Computed values

Formula; Space group; Case; Method; Remark; Bulk modulus B_0 [GPa]
LiPd₈; I4/mmm; -; DFT (PBEsol); -; 177
Li₉NTe₃; Pm3̄m; -; BEEF-vdW; -; 36
Rb2GeBr2I2; I4/mmm; -; PET-OMAD-S (machine-learned potential); -; 16
Co₇Mo₃TiW₂; R3m; -; PET-OMat-S (machine-learned potential); -; 219
MnTiBr6; R-3; -; DFT (PBEsol); -; 27
AlCl₆CsHg; P312; -; r2SCAN meta-GGA; -; 19
CoCu₆; R3̄m; -; MACE-MPA-0 (machine-learned potential); -; 136
ordered AlAs₀.₈Sb₀.₂; I4̄; -; DFT (PBEsol); -; 68
AgCo₇Ta₄; R3̄m; -; MACE-MPA-0 (machine-learned potential); -; 213
AlP₃Ta₈; P422; -; SevenNet-l3i5 (machine-learned potential); -; 214
Cd6Be2Se5Te3; P3m1; -; PET-OMAD-S (machine-learned potential); -; 49
Au₃Ta; I4/mmm; -; PET-OMAD-S (machine-learned potential); -; 202
AgCu3Al3; R3m; -; MACE-MPA-0 (machine-learned potential); -; 102
C₂NiSc; Amm2; -; r2SCAN meta-GGA; -; 182
InLu₅Ru₄; P4/mmm; on the lattice of Sc5Ru4In; r2SCAN meta-GGA; -; 174
Ge₄W₃; I4/mmm; -; PET-OMAD-S (machine-learned potential); -; 200
Al₄CN₂O; I4̄2m; -; r2SCAN meta-GGA; -; 189
C20H12As4S4; C2/c; -; PET-MAD-S 1.6+D3(BJ) (machine-learned potential); -; 10
PdSe₂Zr₆; P6̄2m; -; HSE06 hybrid DFT; -; 131
In₃IrPdZr₃; P6̄; -; SevenNet-l3i5 (machine-learned potential); -; 113
AlCuTa; Imma; -; EAM (force field); doubtful: it relaxed to a cell whose proportions differ from the given one's by over 8%; 122
CoInNi₂Sb; P6̄m2; -; MACE-MPA-0 (machine-learned potential); -; 128
Cd4SSe2Te; P4/mmm; -; DFT (PBEsol); -; 67
Pt₂Se₃Te₃Zr; P3m1; -; r2SCAN+D3(BJ); -; 43
Cu₃Ti; Pm3̄m; on the lattice of TiPd3; DFT (PBEsol); -; 78
Ta8Ru3Zn; P4/mmm; -; DFT (PBEsol); -; 236
InLi₂Ni; F4̄3m; -; r2SCAN meta-GGA; -; 61
Hf₃Ni₂P₄Pd₂; Pm; -; MACE-MPA-0 (machine-learned potential); -; 139
CaCsP; P4/nmm; -; DFT (PBEsol); -; 24
IrTeBr; P3m1; -; vdW-DF2; -; 30
LiCuGa2Se2S2; C2; -; PET-OMAD-S+D3(BJ) (machine-learned potential); -; 62
Fe₂Te; C2/m; -; PET-OMat-S (machine-learned potential); -; 65